Ga2CuPd3 [P4/mmm] / PBEsol / mean density of states in a window of roughly ±0.4 eV centred on E_F: 0.360 states/eV per atom
CoZrHfSi2(100) [I-4m2], 7.6 Å thick film / optB86b-vdW / magnetization M: 0.01 μB per atom
BiBa3O [R-3m] / r2SCAN / lattice parameter along the a axis: 7.700 Å / unit-cell parameter c: 9.437 Å
MnS6F2 [C2/m] / HSE12s (remark: not the ground state) / calculated bandgap: 2.53 eV